First-principles data

formula  system  method  remark  transverse orbital magnetoresistance Δρ/ρ at Bλ = 100 T nm (averaged over three axes) [%]  transverse orbital magnetoresistance Δρ/ρ at Bλ = 1000 T nm (averaged over three axes) [%]  orbital Δρ/ρ (B ∥ I, three-axis average, Bℓ = 100 T nm) [%]  orbital Δρ/ρ (B ∥ I, three-axis average, Bℓ = 1000 T nm) [%]
MnP-type molybdenum monoarsenide  DFT-r2SCAN optimised structure, b$_0$ < a$_0$ < c$_0$  r2SCAN + SOC + Boltzmann transport with a constant mean free path  not checked against measurements  1.3  29  0.57  10